{"formula": "zinc bismuth fluoride (ZnBi2F12)", "sg": "P-1, no. 2", "case": "2D form, 2 layers thick", "xc": "DFT-LDA", "calculated smallest direct gap [eV]": 2.167}
{"formula": "FePt2 intermetallic", "sg": "I4/mmm, no. 139", "case": "(001) face, t_film = 11.3 Å", "xc": "hybrid DFT (HSE06)", "net magnetic moment [μB per atom]": 1.4}
{"formula": "Ta2Rh2In", "case": "(001) film, about 8 Å thick (on the ordered crystal's own axes), with V for the outermost Ta", "xc": "DFT (PBEsol)", "work function [eV]": 3.9}
{"formula": "In5P4As", "sg": "I-4, no. 82", "case": "neutral In vacancy (next to 1 As and 3 P), 30-atom host supercell", "xc": "PBEsol+SOC", "remark": "doubtful: the moment doesn't fit the electron count, so bands are partly filled on this k-mesh", "net spin moment of the cell [μB]": 1.742, "largest spin moment on one atom [μB]": 0.232, "largest orbital moment on one atom, in size [μB]": 0.001}
{"formula": "SC16 GaAs", "sg": "Pa-3, no. 205", "case": "substitutional Ge impurity at the As site, substitution level 1/16", "xc": "r²SCAN+D3(BJ)-ATM", "remark": "doubtful: it includes the strain energy of another functional's geometry", "substitution energy [eV]": 1.1}
{"formula": "barium silver vanadium telluride (BaAgVTe3)", "sg": "P2_1/m, no. 11", "case": "(010) face, t_film = 8.5 Å", "xc": "hybrid DFT (HSE06)", "electron affinity [eV]": 4.2}
{"formula": "Mn3FeB3C", "sg": "Pm, no. 6", "xc": "DFT (PBEsol)", "remark": "doubtful: the cell and its end members may not have kept one structure", "energy of mixing from Mn3FeB4 and Mn3FeC4 in the Pm structure [meV/atom]": 21.86}
{"formula": "NiAgAl2", "sg": "P4/mmm", "xc": "MACE-MPA-0 (machine-learned potential)", "bulk modulus [GPa]": 109}
{"formula": "Pt9AlSn2 intermetallic", "sg": "P4/mmm, no. 123", "case": "neutral Pt vacancy (site 3 of 4), 24-atom host supercell, chemical potentials taken from the elemental phases", "xc": "hybrid DFT (HSE06)", "remark": "doubtful: it includes the strain energy of another functional's geometry", "formation energy [eV]": 1.5}
{"formula": "PtPdAgAl intermetallic", "sg": "P4mm, no. 99", "case": "neutral antisite Pt on the Al sublattice, 32-atom host supercell, chemical potentials taken from the elemental phases", "xc": "hybrid DFT (HSE06)", "remark": "doubtful: it includes the strain energy of another functional's geometry", "formation energy [eV]": 2.4}
{"formula": "tantalum chromium germanide (TaCrGe)", "sg": "P-62m, no. 189", "case": "(10-10) face, t_film = 11.6 Å", "xc": "DFT (PBEsol)", "net magnetic moment [μB per atom]": 0.2}
{"formula": "Y3Cu4Zn2", "sg": "C2/m", "xc": "HISS", "calculated band gap [eV]": 0.0}